1. α-iron(II) sulphate: GGA-PBE net magnetic moment μ 0.67 μ_B/atom
2. MgCdTe2 in P3m1, (11-20) surface, 6.8 Å film: HSE06@PBE electron affinity (EA) 3.04 eV
3. 1T-vanadium(IV) telluride in P-3m1, 2D sheet, 1 layer thick: r2SCAN+D3(BJ) net magnetic moment μ 0.45 μ_B/atom
4. NiPt2Fe in R3m: revPBE calculated band-gap energy 0.00 eV